Compound  Case  Functional  Result
antipolar orthorhombic (Pbca) HfO2 with Mg on 3.12% of the cation sites and compensating vacancies on 1.56% of the O sites  clamped to the polar phase's (111) plane at 0% biaxial strain, in its own lowest orientation, one quasi-random Hf31MgO63 cell  r²SCAN+rVV10  Mg effective coordination number 5.9; mean bond length of magnesium atoms 2.131 angstrom; Hf effective coordination number 6.8; mean bond length of hafnium atoms 2.133 angstrom; O effective coordination number 3.4; mean bond length of oxygen atoms 2.131 angstrom
polar Pca2₁ phase of Hf0.5Zr0.5O2 with 9.38 cat.% Mg and compensating vacancies on 4.69% of O sites  zero external stress, random alloy modelled by one Zr15Hf14Mg3O61 SQS  r²SCAN+rVV10  Mg effective coordination number 5.2; mean bond length of magnesium atoms 2.090 angstrom; Hf effective coordination number 6.3; mean bond length of hafnium atoms 2.115 angstrom; Zr effective coordination number 6.6; mean bond length of zirconium atoms 2.139 angstrom